First-principles data

| Formula | Space group | Theory | Remark | ΔE$_{f}$ [eV per atom] |
|---|---|---|---|---|
| Sc$_{2}$SnS | #166 | HSE06 hybrid DFT | doubtful: it includes the strain energy of another functional's geometry | -1.31 |
| ZrGe$_{2}$ | #63 | GGA-PBEsol | - | -0.70 |
| InSnO$_{3}$ | #162 | HSE06+D3(BJ) | - | -1.45 |
| HfGe | #62 | AM05 | - | -0.73 |
| SiBiTe3 | R-3 | PBEsol+D3(BJ) | - | -0.13 |
| BaZrAs$_{2}$O$_{8}$ | #147 | r2SCAN meta-GGA | - | -2.41 |
| AuVO$_{3}$ | #148 | r²SCAN+rVV10 | - | -1.56 |
| CdSn$_{2}$IBr$_{5}$ | #8 | rVV10 | - | -1.04 |
| LaMg$_{2}$Si$_{2}$ | #139 | vdW-DF | - | -0.45 |
| Ta$_{2}$WTiC$_{4}$ | #38 | GGA-PBEsol | - | -0.23 |
| LiTiRhGe | #216 | MS1 | - | -0.81 |
| In$_{4}$NSb$_{2}$As | #8 | r2SCAN meta-GGA | - | -0.07 |
| RhIn | P213 | PET-OMat-S (machine-learned potential) | - | -0.29 |
| Tm$_{2}$In | #194 | GGA-PBEsol | - | -0.42 |
| B$_{4}$AsSb$_{3}$ | #160 | GGA-PBEsol | - | 0.31 |
| Na$_{2}$YAsO$_{4}$ | #10 | vdW-DF2 | - | -2.30 |
| RbLiMg$_{3}$O$_{4}$ | #8 | r2SCAN meta-GGA | - | -2.44 |
| ZrCdAg2 | I-4m2 | PET-OMAD-S (machine-learned potential) | - | -0.08 |
| Ti$_{3}$ZnAlIn | #139 | GGA-PBEsol | - | -0.27 |
| LaAuS$_{2}$ | #58 | HSE06 hybrid DFT | - | -1.56 |
| SbAlPAs | P-4m2 | SCAN | doubtful: it includes the strain energy of another functional's geometry | 0.02 |
| wolframite-type ScNbO$_{4}$ | - | SevenNet-l3i5+D3(BJ) (machine-learned potential) | - | -3.04 |
| SrLaAg$_{2}$Ga$_{2}$ | #164 | SevenNet-l3i5 (machine-learned potential) | - | -0.44 |
| Cd$_{5}$Al$_{3}$ | #123 | GGA-PBEsol | - | 0.12 |